Crystal, Space group, System, Theory, Remark, Result
hafnium silicate, "I41/amd, #141", interstitial N atom, r2SCAN with HSE06 band edges, -, unpaired electron count at charge -3 0.00
RbCu2VS4, "Ama2, #40", "Mn-on-Cu substitution, crystallographic site 4b, atomic coordinates (0.25, 0.4, 0.25)", r2SCAN with HSE06 band edges, -, ZPL of the conduction-band-to-defect transition (initial charge state +1) 1.39 eV; Franck–Condon shift for electron capture at charge +1 0.17 eV; PL peak position for radiative electron capture by the +1 charge state 1.22 eV; emission linewidth at 300 K for electron capture by the +1 charge state 0.22 eV
La3GaO6, "Cmc21, #36", "vacancy on the La sublattice, Wyckoff position 8b at (0.19, 0.39, 0.04), most favourable chemical potential limit for the defect", r2SCAN with HSE06 band edges, -, formation energy (E_F = E_g/2) 1.76 eV
(0 0 1)-oriented CoPd7 surface, "I4/mmm, #139", 2 Pd termination above 2 Pd and CoPd, r2SCAN meta-GGA, -, E_vac − E_F 5.1 eV
PbCrO(BO3), "Pnma, #62", "(1 0 1) slab, B termination above Pb, from the bulk band edges", r2SCAN+U, -, EA 2.7 eV
AgBi2InS5, "Cmc21, #36", "vacancy on the Bi sublattice, 4a site (0, 0.35, 0.28), most favorable growth conditions for the defect", r2SCAN with HSE06 band edges, further charges may be stable, formation energy E_f of the defect with charge +1 for a Fermi level at the top of the valence band 0.87 eV; formation energy E_f of the defect with charge -1 for a Fermi level at the top of the valence band 1.99 eV; formation energy E_f of the defect with charge -3 for a Fermi level at the top of the valence band 3.31 eV
(0 1 0)-oriented Mg2HgSe3 surface, "Cc, #9", "MgHgSe2 termination above Mg2Se2, from the bulk band edges", HSE06 hybrid DFT, -, E_vac − E_VBM 6.6 eV
Ba4Nb2TeO12, R3m, interstitial O, HSE06 hybrid DFT, -, trap level E_t − E_v (3+/+) 0.68 eV; trap depth E_c − E_t (3+/+) 3.75 eV; trap level E_t − E_v (+/0) 1.08 eV; trap depth E_c − E_t (+/0) 3.35 eV; trap level E_t − E_v (0/2−) 2.47 eV; trap depth E_c − E_t (0/2−) 1.96 eV
(0 1 0)-oriented ZnVSF5 surface, "P-1, #2", half a layer of V termination above 3 F, r2SCAN meta-GGA, -, E_vac − E_F 6.6 eV
(10-11)-oriented Hf5Ge3 surface, "P63/mcm, #193", half a layer of Hf termination above Ge, r2SCAN meta-GGA, -, direction-averaged surface stress (tensile positive) 2.7 N/m
Ba2ZnSi2O7, "C2/c, #15", K-on-Ba substitution, r2SCAN with HSE06 band edges, further charges may be stable, trap level E_t − E_v (0/−) 1.25 eV; trap depth E_c − E_t (0/−) 4.67 eV
zinc aluminum selenide, "I-4, #82", interstitial Se, r2SCAN with HSE06 band edges, -, ZPL of the conduction-band-to-defect transition (initial charge state +1) 2.40 eV; Franck–Condon shift for electron capture at charge +1 0.75 eV; mean phonon energy E_ph for capture of an electron by the +1 charge state 22 meV; lower-bound estimate of the Huang–Rhys parameter S for electron trapping in charge state +1 34.4; classical barrier for electron capture by multiphonon emission at a center of charge +1 0.91 eV; PL peak position for radiative electron capture by the +1 charge state 1.65 eV
Na4CdU3N8, R-3m, "Cd vacancy, in equilibrium with the phases into which the crystal would decompose", r2SCAN with HSE06 band edges, further charges may be stable, formation energy (E_F = E_g/2) 2.01 eV
(0 0 1)-oriented strontium fluoroberyllate surface, "P21/c, #14", "F termination above F, Sr and BeF, from the bulk band edges", HSE06 hybrid DFT, -, E_vac − E_VBM 10.4 eV
antimony trifluoride, "P4/nmm, #129", -, r2SCAN+rVV10, -, monolayer EA 2.69 eV; geometric thickness of one layer (without vdW radii) 3.11 Å; lattice strain on going from bulk to free-standing monolayer -0.2 %; bulk interlayer spacing 4.98 Å; distance of closest approach between atoms of different layers 3.08 Å
(0 0 1)-oriented Ag2Cu(NO3)4 surface, "P-1, #2", "O (out of NO) termination above half a layer of O, N (out of NO), O, N (out of NO) and O, from the bulk band edges", r2SCAN meta-GGA, -, EA 6.2 eV